Calculated properties

monoclinic InSrClBr2 in P21/m, (010) surface, thickness t = 7.1 Å
functional: HSE06
electron affinity (EA): 1.93 eV

monoclinic IrSb2 in P21/c, (010) surface, thickness t = 13.1 Å
functional: r2SCAN
electron affinity (EA): 4.73 eV

orthorhombic ZnBeTe2 in Pmc21, (010) surface, thickness t = 21.4 Å
functional: r2SCAN
electron affinity (EA): 3.13 eV

tetragonal Ga2In3As2Sb3 in I-4m2, (100) surface, thickness t = 6.6 Å
functional: HSE06
electron affinity (EA): 4.43 eV

tetragonal ZnNaAsO4 in I-4, (100) surface, thickness t = 10.2 Å
functional: r2SCAN
electron affinity (EA): 3.99 eV

tetragonal CuScOS in P4/nmm, (101) surface, thickness t = 13.2 Å
functional: r2SCAN-L
electron affinity (EA): 3.08 eV

orthorhombic ordered Si0.5Sn0.5 in Fmmm, (001) surface, d_slab = 21.9 Å, hydrogen termination
functional: HSE06
remark: doubtful
electron affinity (EA): 3.96 eV

monoclinic ordered Zr0.5Ti0.5Se2 in C2/m, freestanding sheet, number of layers: 2
functional: r2SCAN
electron affinity (EA): 5.47 eV

monoclinic PbK2SeTe in P21/m, (010) surface, thickness t = 9.0 Å
functional: r2SCAN
electron affinity (EA): 1.82 eV

orthorhombic ordered Hg0.6Zn0.4Te in Imm2, (100) surface, thickness t = 6.7 Å
functional: r2SCAN
electron affinity (EA): 3.85 eV

hexagonal perovskite VCsCl3, (11-20) surface, thickness t = 14.4 Å
functional: HSE06
remark: not the ground state
electron affinity (EA): 1.84 eV

BiScSb2Se6, neutral Se-site vacancy (V_Se) (site 6 of 6) in a sheet, cell size N_atoms = 20
functional: mTASK
remark: doubtful
electron affinity (EA): 3.92 eV

hexagonal MgO in P63mc, (11-20) surface, thickness t = 8.1 Å
functional: HSE06
electron affinity (EA): 2.05 eV
experiment: MgO (Fm-3m): electron affinity 1 eV

Mn2As2O7 in C2/m, (110) surface, 10.4 Å film
functional: HSE12
remark: not the ground state
electron affinity (EA): 3.55 eV

orthorhombic ordered Hf0.5Ti0.5Se2 in Imma, (110) surface, thickness t = 12.9 Å
functional: vdW-DF-cx
electron affinity (EA): 5.29 eV

Cs5AuBr4 in I4/mmm, (001) surface, 18.0 Å film
functional: r2SCAN
electron affinity (EA): 1.75 eV